DFT-HSE06 gives KNbS2 in P21/m a calculated band gap of 0.00 eV.